DFT results

formula, case, method, remark, result
Mg substituting for Ru at the coincidence interface of RuAl(110) with O-terminated α-quartz SiO2(0001), "substituting on the most open Ru site, one solute atom per 1.26 nm², matched at 10:6 surface cells, rotated by 0°, SiO2 strained by 1.1% and -1%", r²SCAN, "not checked against measurements; an idealized interface, with no sites tried inside the SiO2; the partner has distorted; may not be fully relaxed; the host has moments that may be an artifact; the interface was relaxed in a higher electronic state", segregation energy from a substitutional site in bulk RuAl (negative if bound) -2.19 eV
Σ5 (210)[001] symmetric tilt coincidence-site-lattice boundary in CsCl-type RuAl with P occupying the Al site, one solute atom per 1.19 nm², PBEsol, not checked against measurements, segregation energy from a substitutional site in bulk RuAl (negative if bound) (most stable site) -0.75 eV